Calculated properties

Task: estimate the r²SCAN result for a Zn atom (bonded to 4 O at 1.89 to 2.20 Å) in amorphous oxide with a metal composition of In:Ga:Zn = 2:1:1 (defect-free quenched configuration #4) (remark: such values missed their lab check; a learned potential made the glass).
Answer: ⁶⁷Zn NMR quadrupolar coupling parameter C_Q 27.9 MHz and EFG asymmetry parameter η 0.83

Q: What does HSE06 on r²SCAN geometries give for a Zn atom (bonded to 5 O; 3.22 Å from the defect) at an O vacancy holding one H (charge +1; as H on metal; the missing O was bonded to 2 Ga and 1 Zn; nearest metals Ga at 1.8 Å, Zn at 2.0 Å, Ga at 2.8 Å, Zn at 3.2 Å and In at 3.3 Å) in amorphous InGaZnO4 (remark: such values missed their lab check; a learned potential made the glass)?
A: The ⁶⁷Zn NMR quadrupolar coupling parameter C_Q is -22.9 MHz.

Q: What does r²SCAN give for a Zn atom (bonded to 4 O; 2.93 Å from the defect) at an O vacancy (charge +2; the missing O was bonded to 3 In; nearest metals In at 2.1 Å, In at 2.3 Å, In at 2.9 Å, Zn at 2.9 Å and Zn at 3.1 Å) in amorphous In-Zn oxide (In:Zn = 1:5) (remark: such values missed their lab check; a learned potential made the glass; includes a lasting rearrangement of the glass)?
A: The ⁶⁷Zn NMR quadrupolar coupling parameter C_Q is -21.3 MHz and the EFG asymmetry parameter η is 0.78.

Q: What does LAK on r²SCAN geometries give for a Zn atom (bonded to 4 O at 1.92 to 2.09 Å) in amorphous In-Ga-Zn oxide (In:Ga:Zn = 4:1:1) (defect-free, quenched sample 3) (remark: such values missed their lab check; a learned potential made the glass)?
A: The ⁶⁷Zn NMR quadrupolar coupling parameter C_Q is 23.9 MHz.

Task: estimate the r²SCAN with semicore states result for a Zn atom (bonded to 4 O at 1.92 to 2.01 Å) in amorphous oxide with a metal composition of In:Ga:Zn = 3:1:1 (defect-free quenched configuration #4) (remark: such values missed their lab check; a learned potential made the glass).
Answer: ⁶⁷Zn NMR quadrupolar coupling parameter C_Q -18.7 MHz

Task: estimate the LAK on r²SCAN geometries result for a Zn atom (bonded to 4 O; 3.01 Å from the defect) at interstitial H (charge +1; as a hydroxyl; nearest metals Zn at 2.4 Å, Ga at 2.5 Å, Zn at 2.6 Å, Zn at 2.8 Å and Zn at 2.9 Å) in amorphous oxide with a metal composition of In:Ga:Zn = 1:3:6 (remark: such values missed their lab check; a learned potential made the glass).
Answer: ⁶⁷Zn NMR quadrupolar coupling parameter C_Q 13.6 MHz

Task: estimate the LAK on r²SCAN geometries result for a Zn atom (bonded to 4 O; 2.41 Å from the defect) at interstitial H (charge -1; as a hydroxyl; nearest metals Ga at 2.4 Å, Zn at 2.4 Å, Ga at 2.7 Å, Ga at 2.9 Å and Ga at 2.9 Å) in amorphous GaZnO_x (Ga/Zn = 2/1) (remark: such values missed their lab check; a learned potential made the glass; metals trap two of the electrons, and in HSE06 such forms are almost never as stable as charge +1; includes a lasting rearrangement of the glass).
Answer: ⁶⁷Zn NMR quadrupolar coupling parameter C_Q 17.8 MHz

Q: What does HSE06 on r²SCAN geometries give for a Zn atom (bonded to 5 O; 2.74 Å from the defect) at interstitial H (charge -1; as a hydroxyl; nearest metals In at 2.5 Å, Zn at 2.7 Å, In at 2.8 Å, In at 2.8 Å and In at 3.1 Å) in amorphous oxide with a metal composition of In:Ga:Zn = 2:1:3 (remark: such values missed their lab check; a learned potential made the glass; it may ionize in a larger cell; metals trap two of the electrons, and in HSE06 such forms are almost never as stable as charge +1; includes a lasting rearrangement of the glass)?
A: The ⁶⁷Zn NMR quadrupolar coupling parameter C_Q is 15.0 MHz.

Q: What does r²SCAN give for a Zn atom (bonded to 3 O; to 4 O without the defect; 1.45 Å from the defect) at an O vacancy (charge 0; the missing O was bonded to 1 In, 1 Ga and 2 Zn; nearest metals Ga at 1.4 Å, Zn at 1.4 Å, In at 2.5 Å, Zn at 2.7 Å and Zn at 3.4 Å) in amorphous oxide with a metal composition of In:Ga:Zn = 1:3:2 (remark: such values missed their lab check; a learned potential made the glass)?
A: The ⁶⁷Zn NMR quadrupolar coupling parameter C_Q is 12.0 MHz and the EFG asymmetry parameter η is 0.68.

Task: estimate the HSE06 on r²SCAN geometries result for a Zn atom (bonded to 4 O; 2.02 Å from the defect) at an O vacancy (charge +2; the missing O was bonded to 2 In and 1 Zn; nearest metals In at 1.9 Å, Zn at 2.0 Å, In at 2.2 Å, In at 3.0 Å and In at 3.2 Å) in amorphous InZnO_x (In/Zn = 5/1) (remark: such values missed their lab check; a learned potential made the glass; the structure isn't a minimum in HSE06).
Answer: ⁶⁷Zn NMR quadrupolar coupling parameter C_Q -26.2 MHz

Task: estimate the LAK on r²SCAN geometries result for a Zn atom (bonded to 4 O at 1.96 to 2.03 Å) (the lower in coupling of 2 such) in amorphous In-Zn oxide (In:Zn = 1:3) (defect-free, quenched sample 4) (remark: such values missed their lab check; a learned potential made the glass).
Answer: ⁶⁷Zn NMR quadrupolar coupling parameter C_Q 9.3 MHz

Task: estimate the LAK on r²SCAN geometries result for a Zn atom (bonded to 4 O at 1.91 to 2.02 Å) in amorphous oxide with a metal composition of In:Ga:Zn = 2:1:2 (defect-free quenched configuration #3) (remark: such values missed their lab check; a learned potential made the glass).
Answer: ⁶⁷Zn NMR quadrupolar coupling parameter C_Q 20.2 MHz

Q: What does r²SCAN give for a Zn atom (bonded to 4 O at 1.91 to 1.99 Å) (the higher in coupling of 2 such) in amorphous In-Ga-Zn oxide (In:Ga:Zn = 5:1:6) (defect-free, quenched sample 2) (remark: such values missed their lab check; a learned potential made the glass)?
A: The ⁶⁷Zn NMR quadrupolar coupling parameter C_Q is -12.2 MHz and the EFG asymmetry parameter η is 0.53.

Q: What does HSE06 on r²SCAN geometries give for a Zn atom (bonded to 4 O; 3.06 Å from the defect) at an O vacancy (charge +2; the missing O was bonded to 3 In; nearest metals In at 2.3 Å, In at 2.4 Å, In at 2.7 Å, Ga at 3.0 Å and Zn at 3.1 Å) in amorphous In-Ga-Zn oxide (In:Ga:Zn = 4:2:3) (remark: such values missed their lab check; a learned potential made the glass; includes a lasting rearrangement of the glass)?
A: The ⁶⁷Zn NMR quadrupolar coupling parameter C_Q is 23.6 MHz.

Q: What does HSE06 on r²SCAN geometries give for a Zn atom (bonded to 4 O; 3.41 Å from the defect) at an O vacancy holding one H (charge -1; as H on metal; the missing O was bonded to 2 In and 1 Ga; nearest metals Ga at 1.8 Å, In at 2.2 Å, In at 2.4 Å, Ga at 3.4 Å and Zn at 3.5 Å) in amorphous oxide with a metal composition of In:Ga:Zn = 3:1:2 (remark: such values missed their lab check; a learned potential made the glass; it may ionize in a larger cell; metals trap two of the electrons, and in HSE06 such forms are almost never as stable as charge +1)?
A: The ⁶⁷Zn NMR quadrupolar coupling parameter C_Q is 15.1 MHz.

Q: What does r²SCAN give for a Zn atom (bonded to 4 O and 1 H; to 4 O without the defect; 1.79 Å from the defect) at an O vacancy holding one H (charge -1; as H on metal; the missing O was bonded to 1 In and 3 Zn; nearest metals Ga at 1.5 Å, In at 1.8 Å, Zn at 2.5 Å, Zn at 2.6 Å and Zn at 3.3 Å) in amorphous oxide with a metal composition of In:Ga:Zn = 1:1:4 (remark: such values missed their lab check; a learned potential made the glass; metals trap two of the electrons, and in HSE06 such forms are almost never as stable as charge +1)?
A: The ⁶⁷Zn NMR quadrupolar coupling parameter C_Q is 13.4 MHz and the EFG asymmetry parameter η is 0.84.

Q: What does HSE06 on r²SCAN geometries give for a Zn atom (bonded to 3 O; to 4 O without the defect; 2.65 Å from the defect) at an O vacancy (charge +2; the missing O was bonded to 1 Ga and 3 Zn; nearest metals Ga at 2.5 Å, Zn at 2.6 Å, Zn at 2.7 Å, Zn at 2.8 Å and Ga at 3.6 Å) in amorphous GaZnO_x (Ga/Zn = 1/1) (remark: such values missed their lab check; a learned potential made the glass; includes a lasting rearrangement of the glass)?
A: The ⁶⁷Zn NMR quadrupolar coupling parameter C_Q is 52.5 MHz.

Q: What does r²SCAN with semicore states give for a Zn atom (bonded to 4 O at 1.97 to 2.02 Å) in amorphous In-Ga-Zn oxide (In:Ga:Zn = 1:4:1) (defect-free, quenched sample 2) (remark: such values missed their lab check; a learned potential made the glass)?
A: The ⁶⁷Zn NMR quadrupolar coupling parameter C_Q is 20.0 MHz.

Task: estimate the r²SCAN result for a Zn atom (bonded to 4 O; 3.45 Å from the defect) at an O vacancy (charge +2; the missing O was bonded to 1 Ga and 2 Zn; nearest metals Zn at 2.4 Å, Ga at 2.5 Å, Zn at 2.7 Å, Zn at 3.0 Å and Zn at 3.4 Å) in amorphous oxide with a metal composition of In:Ga:Zn = 5:1:3 (remark: such values missed their lab check; a learned potential made the glass; includes a lasting rearrangement of the glass).
Answer: ⁶⁷Zn NMR quadrupolar coupling parameter C_Q 25.3 MHz and EFG asymmetry parameter η 0.53

Task: estimate the r²SCAN result for a Zn atom (bonded to 4 O; 3.91 Å from the defect) at an O vacancy (charge 0; the missing O was bonded to 2 Ga and 1 Zn; nearest metals Ga at 1.6 Å, Ga at 1.6 Å, Zn at 2.9 Å, Zn at 3.4 Å and Zn at 3.4 Å) in amorphous GaZnO_x (Ga/Zn = 1/2) (remark: such values missed their lab check; a learned potential made the glass; includes a lasting rearrangement of the glass).
Answer: ⁶⁷Zn NMR quadrupolar coupling parameter C_Q -20.3 MHz and EFG asymmetry parameter η 0.79

Task: estimate the HSE06 on r²SCAN geometries result for a Zn atom (bonded to 4 O; 3.30 Å from the defect) at an O vacancy holding one H (charge +1; as H on metal; the missing O was bonded to 1 In and 3 Zn; nearest metals Zn at 1.9 Å, Zn at 2.0 Å, Zn at 2.1 Å, Zn at 2.7 Å and In at 3.0 Å) in amorphous InZnO_x (In/Zn = 1/1) (remark: such values missed their lab check; a learned potential made the glass; includes a lasting rearrangement of the glass; the sign means little, as η is near 1).
Answer: ⁶⁷Zn NMR quadrupolar coupling parameter C_Q -18.1 MHz

Q: What does r²SCAN give for a Zn atom (bonded to 4 O; 2.78 Å from the defect) at interstitial H (charge +1; as a hydroxyl; nearest metals Zn at 2.6 Å, Zn at 2.7 Å, Zn at 2.8 Å, Zn at 3.0 Å and Zn at 3.0 Å) in amorphous GaZnO_x (Ga/Zn = 1/5) (remark: such values missed their lab check; a learned potential made the glass; includes a lasting rearrangement of the glass; the sign means little, as η is near 1)?
A: The ⁶⁷Zn NMR quadrupolar coupling parameter C_Q is 23.0 MHz and the EFG asymmetry parameter η is 0.96.

Q: What does r²SCAN give for a Zn atom (bonded to 4 O; 3.66 Å from the defect) at interstitial H (charge +1; as a hydroxyl; nearest metals Zn at 2.3 Å, In at 2.6 Å, In at 2.8 Å, In at 2.9 Å and Zn at 3.2 Å) in amorphous InZnO_x (In/Zn = 1/2) (remark: such values missed their lab check; a learned potential made the glass)?
A: The ⁶⁷Zn NMR quadrupolar coupling parameter C_Q is 15.2 MHz and the EFG asymmetry parameter η is 0.66.

Q: What does HSE06 on r²SCAN geometries give for a Zn atom (bonded to 4 O; 3.78 Å from the defect) at an O vacancy holding one H (charge -1; as H on metal; the missing O was bonded to 1 In, 1 Ga and 2 Zn; nearest metals In at 1.7 Å, In at 2.1 Å, Zn at 2.2 Å, Ga at 2.7 Å and Zn at 3.2 Å) in amorphous In-Ga-Zn oxide (In:Ga:Zn = 1:1:2) (remark: such values missed their lab check; a learned potential made the glass; metals trap two of the electrons, and in HSE06 such forms are almost never as stable as charge +1; includes a lasting rearrangement of the glass)?
A: The ⁶⁷Zn NMR quadrupolar coupling parameter C_Q is -25.5 MHz.